DFT results

γ-InSe (space group R3m), (0001) plane strained biaxially by +1% by LDA => volume per atom 28.5 Å³/atom
CoSr₂LiN₂ (space group P4₂/mnm), ferromagnetic (001) planes stacked antiferromagnetically by LDA => maximum spin magnetic moment on a single atom 1.381 μ_B